DFT results

compound  case  method  remark  log10(net TOF / s⁻¹) at 150 °C, without competing reactions  log10(net TOF / s⁻¹) at 250 °C, without competing reactions  log10(net TOF / s⁻¹) at 350 °C, without competing reactions
methylated a-SiO2 (SiOCH model) with 2.8 Si-CH3 and 1.4 OH per nm²  reaction O-H* + Ru(dmpd)2 → O-Ru(dmpd)* + Hdmpd (Ru(dmpd)2 = bis(2,4-dimethylpentadienyl)ruthenium) at a full inhibitor layer of (dimethylamino)trimethylsilane (bound by SiMe3(NMe2) + H* → SiC3H9* + C2H7N; 0.7 per nm²), cell footprint 1.45 nm², gas pressure set to 10 Pa  transition-state theory on rev-vdW-DF2//r2SCAN+rVV10  not checked against measurements; one patch of a glass that a learned potential made; the slab may have a lower form; with estimated vibrations  -13.7  -11.3  -9.6
amorphous Si3N4, surface groups: 4.3 NH2/nm² + 4.3 NH/nm²  reaction [CH3O3S]* + Mo(CO)6 → [CH3O3S]Mo(CO)5* + CO at a full inhibitor layer of methanesulfonic acid (bound by MeSO3H + NH2* → CH3SO3* + NH3; 3.4 per nm²), cell footprint 1.16 nm², gas pressure set to 10 Pa  transition-state theory on rev-vdW-DF2//r2SCAN+rVV10  not checked against measurements; its edge-sharing tetrahedra may be unusually reactive; one patch of a glass that a learned potential made; the slab has a lower form; with estimated vibrations  -10.4  -8.3  -6.9